Calculated properties

According to r²SCAN, the (101) facet of La₁₆NiSi₁₁ (P4̄) (no spin) has a surface energy σ of 1.01 J m-2.

At the r²SCAN level, the (101̄4) facet of O3-NaScO₂ shows a surface energy σ of 0.88 J m-2.

At the r²SCAN level, the (100) facet of Ag₂C₃Se₃ (P1̄) (remark: perhaps lowered by a distortion) shows a surface energy σ of 0.21 J m-2.

At the r²SCAN level, the (302) facet of BaY₂S₄ (Pnma) shows a surface energy σ of 0.81 J m-2.

At the r²SCAN level, the (112) facet of Ho₃Cu₇Si₄ (C2/m) shows a surface energy σ of 1.47 J m-2.

At the r²SCAN+U level, the (112̄4) facet of BaAg₂MnV₂O₈ (P3̄) shows a surface energy σ of 0.66 J m-2.

At the r²SCAN level, the (13-1) surface of V5C2 (C2/m) shows a surface energy σ of 2.98 J m-2.

According to r²SCAN, the (10-14) surface of Sc3ZnN (R-3c) has a surface energy σ of 1.83 J m-2.